Formula, Symmetry, Case, Method, Remark, Result
gas-phase formation of In(CH₃)Cl₂ and CH₄ from In(CH₃)₂Cl and HCl by protonolysis, -, -, transition-state theory with Eckart tunneling on PW6B95-D3(BJ)//ωB97X-D3(BJ), the same calculation in ωB97M-V missed its lab check on rates, log10 of the high-pressure-limit rate constant (cm³ molecule⁻¹ s⁻¹) at 100 °C -18.1; log10 of the high-pressure-limit rate constant (cm³ molecule⁻¹ s⁻¹) at 200 °C -17.0; log10 of the high-pressure-limit rate constant (cm³ molecule⁻¹ s⁻¹) at 300 °C -16.3; log10 of the high-pressure-limit rate constant (cm³ molecule⁻¹ s⁻¹) at 400 °C -15.7
a-HfO₂-coated a-InGa₃Zn₂O₈, -, Ga atom (bonded to 3 O at 1.80 to 1.95 Å and 1 N at 1.92 Å; bonded to the added N; 1.9 Å into the amorphous InGa3Zn2O8 from the interface) at an O vacancy with 2 N in place of 2 O beside it (charge +6; 0.5 Å into the amorphous InGa3Zn2O8 from the interface) in a stack, HSE06, one small model of the interface; includes a wider rearrangement of the stack; an unsure alignment; atoms move off their sites; the defect has rebonded away from its first site, IAO-derived net atomic charge q(Ga) in the ground state 1.04 e
molybdenum disilicide, I4/mmm, "(001) cleavage with Re replacing Mo atoms at the fracture plane, C11b, Re areal density 2.44 atoms/nm², i.e. 1 per 4 primitive cells of the cleavage plane, no net charge, cleavage between layers separated by 1.33 Å, symmetric Si termination", RPBE on rescaled r²SCAN geometries, not checked against measurements, "relaxed ΔW_sep per Re atom (bulk-to-surface E_seg, negative if embrittling) -0.18 eV; relative change in relaxed work of separation with respect to the pure crystal -1.6 %; relaxed cleavage energy (sum over both faces) 4.28 J m-2"
production of SH⁻ plus MoCl₅ by dissociative attachment of a free electron to vapor-phase MoCl₅(SH), -, -, CCSD(T)//ωB97X-D3(BJ), not checked against measurements; some of this molecule's thresholds have a large triples correction, thermodynamic threshold energy at 0 K -1.40 eV
"Pd/Nb(110), single adatom at a close-packed step", -, -, transition-state theory on r²SCAN+rVV10 with PBEsol's prefactor, this method missed its lab check on barriers; the program warned about an electronic state; the slab's magnetism may be an artefact, hopping rate per path for step descent at 25 °C 7.4e-06 s⁻¹; hopping rate per path for step descent at 100 °C 0.023 s⁻¹; hopping rate per path for step descent at 250 °C 210 s⁻¹; hopping rate per path for step descent at 400 °C 34000 s⁻¹
"shorted PbZr₀.₅Ti₀.₅O₃-based FeCAP (P4mm phase, (001) orientation) with Ir(001) electrodes", -, "16 cation planes thick, ending in (Zr,Ti)O2 below and PbO above, ordered alloy, fcc Ir strained to fit the film, abrupt single-domain model, polarized away from the top interface, planes counted from the interface that the polarization points away from", r²SCAN+rVV10, not checked against measurements, DOS at the Fermi level in cation layer 1 0.21 per eV per cation; DOS at the Fermi level in cation layer 2 0.031 per eV per cation; DOS at the Fermi level in cation layer 3 0.0083 per eV per cation; DOS at the Fermi level in cation layer 4 0.00081 per eV per cation; DOS at the Fermi level in cation layer 5 0.00050 per eV per cation; DOS at the Fermi level in cation layer 6 3e-05 per eV per cation
a-In–Ga–Zn–O with cation ratio In:Ga:Zn = 1:2:1, -, "O atom (bonded to 2 Ga and 1 Zn; 3.72 Å from the defect) at an O vacancy with two H 2.2 and 4.7 Å away (charge +2; as one H on metal and a hydroxyl; the missing O was bonded to 2 In, 1 Ga and 1 Zn; the metals nearest to the vacant site are Zn at 2.0 Å, Ga at 2.1 Å, In at 2.5 Å, In at 2.9 Å and Ga at 3.2 Å)", r²SCAN, such values missed their lab check; a learned potential made the glass, ¹⁷O quadrupolar coupling constant C_Q 5.49 MHz; asymmetry parameter η of the electric field gradient tensor 0.52
"TiO₂(101) (anatase, clean surface)", -, "C atom (bonded to 3 H and Al; one of 2 alike) of intact adsorbed AlMe3, adsorbate coverage of 0.86 per nm²", HSE06 ΔSCF on r²SCAN+rVV10 geometries, not checked against measurements, ΔBE(C 1s) vs. C bonded to 3 H and Al in AlMe3(g) -1.42 eV
hexagonal lanthanum oxide, P-3m1, "Zn on the La site (Zn_La), charge -2, spin 1/2, about Cs symmetry, nucleus: La with 7 O at 2.38 to 2.74 Å, 5.51 Å from the atom with the most spin, mean of 2 alike", HSE06, this charge is never the stable one; the isotropic part lacks core polarization, principal ¹³⁹La hyperfine coupling of smallest magnitude 23.0 MHz; middle eigenvalue of the ¹³⁹La hyperfine interaction tensor (ordered by absolute value) 23.6 MHz; largest-magnitude principal value of the ¹³⁹La hyperfine tensor 26.6 MHz
monoclinic gallium oxide, -, "F–In complex (F_O–In_Ga), q = +1, sites: Ga (6 O at 1.94–2.07 Å) and O (3 Ga at 1.84–1.94 Å)", r²SCAN, -, Bader charge of one O atom 4.4 Å from the defect center -1.31 e
amorphous indium zinc oxide with an atomic In:Zn ratio of 2:1, -, "O atom (neighbours In at 2.11 Å (which has 6 O), In at 2.11 Å (5 O), In at 2.20 Å (6 O)), quenched structure 4, no defects, broadening of 1 eV, energy axis shifted so the ZnO peak matches experiment", r²SCAN with a full core hole, not checked against measurements; a learned potential made the glass, "O K-edge XANES peak height (absolute cross section, peak 1 of 2) 1.31 Mb; σ_abs at O K-edge peak 2 of 2 0.62 Mb"
β-Si₃N₄(0001) surface terminated with 6.0 F and 6.0 NH per nm², -, "ligand transfer F* + Hacac → acac* + HF, which hands acac to a top Si atom (originally bonded to 3 N and 1 F), lateral cell area of 1.50 nm²", transition-state theory on rev-vdW-DF2//r²SCAN+rVV10, r2SCAN+rVV10 missed its lab check on barriers, "log10 of the unimolecular rate constant in s⁻¹ at 150 °C, adsorbed state to transition state -9.5; log10 of the unimolecular rate constant in s⁻¹ at 250 °C, adsorbed state to transition state -5.2; log10 of the unimolecular rate constant in s⁻¹ at 350 °C, adsorbed state to transition state -2.4"
amorphous gallium zinc oxide with an atomic Ga:Zn ratio of 2:1, -, "O atom (bonded to 2 Ga and 1 Zn at 1.85 to 1.94 Å), pristine, quenched model 7", LAK on r²SCAN geometries, such values missed their lab check; a learned potential made the glass, ¹⁷O quadrupolar coupling constant C_Q 4.89 MHz
B20 ruthenium monosilicide, -, interstitial K (Kᵢ), r²SCAN with HSE06 band edges, the carriers may be the host's own; a lower state may be missing; the guest may have taken a host atom's site; a further charge may be stable; this method missed its lab check, q_max (stable charge states) 1 e; lowest thermodynamically stable charge state 0.00 e
N adatom on Ir(110), -, -, r²SCAN+rVV10, this method missed its lab check on barriers; the program warned about an electronic state; the slab's magnetism may be an artefact, Ea for hopping along the fast-diffusion direction 1.082 eV; activation energy for adatom hopping in the second easiest direction 1.262 eV
alpha-gallium nitride, -, "S–Sn complex (S_N–Sn_Ga), N↑ − N↓ equivalent to 0 μB at q = +2 and 1 μB at q = +1, higher-lying local minimum at q = +2", HSE06, the pair isn't bound at some charges; such energies were too low in their lab check, vertical electron photoionization energy of the defect in charge state +1 1.11 eV; vertical emission energy for radiative capture of a hole by the defect in charge state +1 2.10 eV
gaseous Mn(NH2)(CO)3⁺, -, "sextet, cation of: amidotricarbonylmanganese", ωB97M-V//ωB97X-D3(BJ), a ground state's spin is unsure, electronic energy difference E(quartet) − E(sextet) 0.44 eV
tungstenite (tungsten disulfide), P6₃/mmc, "C–Mo complex (C_S–Mo_W), 2H polytype, at the measured lattice, charge 0, Cs symmetry, local vibrational mode: the highest of 5", r²SCAN, -, change in harmonic wavenumber when the defect's carbon-12 atom is replaced by carbon-13 -25.1 cm⁻¹
gas-phase dissociative electron attachment e⁻ + Ge(OH)(iPr-amd) → Ge(iPr-amd)⁻ (rearranged) + OH, -, "iPr-amd: N,N'-diisopropylacetamidinato", r²SCAN-D4//ωB97X-D3(BJ), not checked against measurements, thermodynamic threshold energy at 0 K 3.75 eV
"substrate-free ZrO₂ film 6 cation layers thick, cut parallel to the (101) plane of the tetragonal P42/nmc crystal", -, "(hkl) on the 3.6 × 3.6 × 5.2 Å cell, no adsorbates, 1 Hf replacing Zr per 45 Å² in-plane cell, dopants in the outermost cation plane", r²SCAN+rVV10, not checked against measurements, solution energy (taking up monoclinic HfO2 and giving off monoclinic ZrO2) 0.185 eV per Hf; dopant-induced shift in the vacuum-level step ΔE_vac (dopant side minus far side) 0.05 eV
a Ge dangling bond (backed by two O and one Ge) near the interface of GeO2 on Ge(001) (model 2), -, "1.1 Å into the amorphous GeO2 from interface 1, total charge 0, reaction: Ge• + HCl → Ge-Cl + H", r²SCAN+rVV10, "one path at one site in one model; the released atom ends up bonded, not free; may include a change elsewhere in the stack; the start is hardly a minimum; not checked against measurements", activation energy of the forward reaction 0.01 eV
otherwise bare InN(10-10), -, "reaction In(CH3)3(g) + NH2* → NH(In(CH3)2)* + CH4(g) (exchange with a surface group; the two bonds swap partners) at a surface In atom, H on an adjacent N, 1.61 nm² surface cell", transition-state theory on rev-vdW-DF2//r²SCAN+rVV10, not checked against measurements; other bonds change too; the surface rearranged as it relaxed, "log₁₀ of the rate of crossing the barrier from the gas, per free site, in s⁻¹, at p = 1 Torr and T = 400 °C 2.7; log₁₀ of the rate of crossing the barrier from the gas, per free site, in s⁻¹, at p = 1 Torr and T = 550 °C 2.2; log₁₀ of the rate of crossing the barrier from the gas, per free site, in s⁻¹, at p = 1 Torr and T = 700 °C 1.8"
"clean NiSi(010) (Pnma setting, b the shortest axis)", -, "C atom (bonded to 3 H and N; one of 6 alike) of intact adsorbed HfCp(NMe2)3, adsorbate coverage of 0.44 per nm²", r²SCAN on r²SCAN+rVV10 geometries, "the thin slab distorts; the surface is metastable, as it has a lower form", "net Bader charge of the carbon atom in the ground state 0.33 e; QTAIM charge of C in the presence of the core hole, including the hole's charge -0.79 e; gain in QTAIM electron population of the adsorbate due to the core hole (exaggerates the charge transfer) 0.42; highest minus lowest initial-state C 1s core-level shift (CLS) among like atoms 0.58 eV"
gas-phase dissociative electron attachment e⁻ + Si(OMe)3(dmp) → Si(OMe)2(dmp) + OCH3⁻, -, dmp: 3-dimethylaminopropyl, r²SCAN-D4//ωB97X-D3(BJ), not checked against measurements, thermodynamic threshold energy at 0 K 3.34 eV